The reaction N-Ta(NMe2)4* + NH3 + NH3 → N-Ta(NH2)(NMe2)3* + HNMe2 + NH3 (co-reactant's ligand exchange; following N-H* + Ta(NMe2)5 → N-Ta(NMe2)4* + HNMe2; the grafted Ta is bonded to one NH of the surface) on β-phase Si3N4(0001) at coverages of 6.0 NH2 nm⁻² and 6.0 NH nm⁻² (1.50 nm² supercell) was studied in RPBE//r2SCAN+rVV10 (remark: not checked against measurements), where its pre-reaction co-adsorption energy of both molecules, negative if bound equals 0.06 eV, its E_rxn (non-interacting reactants to non-interacting products) equals -0.48 eV, its overall reaction energy at the most favourable site found (isolated reactants → isolated products) equals -0.64 eV, its reaction energy from isolated reactants to adsorbed products (before desorption) equals 0.37 eV and its desorption energy of both gaseous products equals -0.86 eV.